First-principles data

When 2H-MoS2 (P63/mmc) with a substitutional Se_S density of 7.7×10²⁰ cm⁻³ (2.08% of the S sublattice) (periodically doped bulk layered solid, neutral dopants, cell held at the pristine r2SCAN+rVV10 size and shape, no spin-orbit interaction) is calculated with HSE06 on r2SCAN+rVV10 geometries (remark: not checked against measurements), the energy shift of the top of the valence band on doping, with the cores of the host atoms lined up is 0.000 eV, the VBM spectral weight is 100 %, the proportion of the VBM wavefunction residing on Se is 0.5 %, the EC(doped) − EC(undoped) with the host cores aligned is -0.012 eV, the CBM spectral weight is 97 % and the fraction of the conduction band edge state on selenium is 1.3 %.
We ran HSE06 on r2SCAN geometries on 4H-SiC:V (P63mc, [V] = 1.3×10²¹ cm⁻³, 2.78% of C sites) (dopants neutral and periodically repeated, site with 4 Si nearest neighbours (hexagonal), cell held at the undoped r2SCAN lattice, Wyckoff site symmetry m, SOC off) (remark: not checked against measurements; another form is close in energy, and other methods may prefer it) and found that its energy shift of the top of the valence band on doping, with the cores of the host atoms lined up is -0.131 eV, its VBM spectral weight is 81 %, its proportion of the VBM wavefunction residing on V is 1.1 %, its exchange splitting of the valence band maximum (minority minus majority spin) is 0.013 eV, its EC(doped) − EC(undoped) with the host cores aligned is -0.037 eV and its CBM spectral weight is 85 %.
When W_Ti-doped TiO2 anatase (I41/amd) at 3.12% Ti-site occupancy (9.1×10^20 cm^-3) (periodically doped with neutral impurities, r2SCAN cell parameters from before doping, excluding SOC) is calculated with DFT (r2SCAN) (remark: not checked against measurements), the energy shift of the top of the valence band on doping, with the cores of the host atoms lined up is -0.087 eV, the VBM spectral weight is 98 %, the proportion of the VBM wavefunction residing on W is 0.1 %, the EC(doped) − EC(undoped) with the host cores aligned is -0.016 eV, the CBM spectral weight is 95 % and the fraction of the conduction band edge state on tungsten is 6.2 %.
We ran TASK on r2SCAN geometries on O-doped SiGe (F-43m, 7.3×10²⁰ cm⁻³, 3.12% of Si sites substituted) (ordered alloy phase, neutral dopant superlattice, r2SCAN cell parameters of the undoped host, 3m symmetry at the dopant, SOC excluded) (remark: not checked against measurements; another form is close in energy, and other methods may prefer it) and found that its energy shift of the top of the valence band on doping, with the cores of the host atoms lined up is -0.119 eV, its VBM spectral weight is 82 %, its proportion of the VBM wavefunction residing on O is 1.9 %, its EC(doped) − EC(undoped) with the host cores aligned is 0.098 eV, its CBM spectral weight is 81 % and its fraction of the conduction band edge state on oxygen is 1.1 %.
When bismuth-doped Si3Ge (P-4m2) containing 1.9×10²⁰ cm⁻³ of substitutional Bi_Si (0.521% of that sublattice) (ordered alloy host, neutral dopants in a periodic supercell, site with 2 Si and 2 Ge neighbors, lattice fixed at undoped r2SCAN values, C2v site, without spin-orbit coupling) is calculated with LAK on r2SCAN geometries (remark: not checked against measurements; another form is close in energy, and other methods may prefer it), the energy shift of the top of the valence band on doping, with the cores of the host atoms lined up is -0.006 eV, the VBM spectral weight is 99 %, the proportion of the VBM wavefunction residing on Bi is 0.5 %, the EC(doped) − EC(undoped) with the host cores aligned is -0.017 eV, the CBM spectral weight is 100 % and the fraction of the conduction band edge state on bismuth is 0.6 %.
We ran LAK on r2SCAN geometries on wurtzite CdS (P63mc) with Al on 1.39% of the Cd sites (2.8×10²⁰ cm⁻³) (periodic array of neutral dopants, at the undoped r2SCAN+rVV10 lattice, no spin-orbit coupling) (remark: not checked against measurements) and found that its energy shift of the top of the valence band on doping, with the cores of the host atoms lined up is -0.027 eV, its VBM spectral weight is 97 %, its proportion of the VBM wavefunction residing on Al is 0.0 %, its EC(doped) − EC(undoped) with the host cores aligned is -0.030 eV, its CBM spectral weight is 99 % and its fraction of the conduction band edge state on aluminum is 0.6 %.
We ran HSE06 on r2SCAN geometries on BP (F-43m) with a substitutional germanium concentration of 1.3×10²¹ cm⁻³ (3.12% of the boron sublattice) (periodically doped with neutral impurities, r2SCAN cell parameters from before doping, excluding SOC) (remark: not checked against measurements) and found that its energy shift of the top of the valence band on doping, with the cores of the host atoms lined up is -0.025 eV, its VBM spectral weight is 98 %, its proportion of the VBM wavefunction residing on Ge is 2.0 %, its EC(doped) − EC(undoped) with the host cores aligned is -0.147 eV, its CBM spectral weight is 97 % and its fraction of the conduction band edge state on germanium is 4.8 %.
We ran HSE06 on r2SCAN geometries on 1.56 at.% Be-substituted Si (Fd-3m, impurity density 7.7×10²⁰ cm⁻³) (periodically doped with neutral impurities, r2SCAN cell parameters from before doping, excluding SOC) (remark: not checked against measurements) and found that its energy shift of the top of the valence band on doping, with the cores of the host atoms lined up is 0.263 eV, its VBM spectral weight is 90 %, its proportion of the VBM wavefunction residing on Be is 5.4 %, its EC(doped) − EC(undoped) with the host cores aligned is 0.097 eV, its CBM spectral weight is 99 % and its fraction of the conduction band edge state on beryllium is 0.5 %.
When orthorhombic Pmc2₁ MgZnO2 with Hf at 2.6×10²¹ cm⁻³ on 12.5% of Mg sites (chemically ordered alloy, neutral supercell dopants, host r2SCAN lattice constants, m site symmetry, SOC neglected) is calculated with LAK on r2SCAN geometries (remark: not checked against measurements; the host is distorted throughout the cell), the energy shift of the top of the valence band on doping, with the cores of the host atoms lined up is -0.194 eV, the VBM spectral weight is 74 % and the proportion of the VBM wavefunction residing on Hf is 0.3 %.
When cubic SrTiO3 (Pm-3m) with Mo on 12.5% of the Ti sites (2.1×10²¹ cm⁻³) (periodic array of neutral dopants, at the undoped r2SCAN lattice, no spin-orbit coupling) is calculated with HSE06 on r2SCAN geometries (remark: not checked against measurements; its carriers are neither clearly free nor bound), the energy shift of the top of the valence band on doping, with the cores of the host atoms lined up is -0.088 eV, the VBM spectral weight is 100 % and the proportion of the VBM wavefunction residing on Mo is 0.0 %.
We ran DFT (r2SCAN) on Mg-doped InSb (F-43m, 4.5×10²⁰ cm⁻³, 3.12% of In sites substituted) (neutral dopant repeated periodically, cell clamped at the dopant-free r2SCAN+rVV10 lattice, SO coupling ignored) (remark: not checked against measurements) and found that its energy shift of the top of the valence band on doping, with the cores of the host atoms lined up is 0.028 eV, its VBM spectral weight is 99 %, its proportion of the VBM wavefunction residing on Mg is 0.2 %, its EC(doped) − EC(undoped) with the host cores aligned is 0.092 eV, its CBM spectral weight is 96 % and its fraction of the conduction band edge state on magnesium is 0.3 %.
We ran LAK on r2SCAN geometries on Ti-doped Zn2SnO4 (P4122) with 6.25% of the Sn sites substituted (7.7×10²⁰ cm⁻³) (periodically doped with neutral impurities, r2SCAN cell parameters from before doping, excluding SOC) (remark: not checked against measurements) and found that its energy shift of the top of the valence band on doping, with the cores of the host atoms lined up is -0.002 eV, its VBM spectral weight is 99 %, its proportion of the VBM wavefunction residing on Ti is 0.1 %, its EC(doped) − EC(undoped) with the host cores aligned is 0.077 eV, its CBM spectral weight is 98 % and its fraction of the conduction band edge state on titanium is 0.3 %.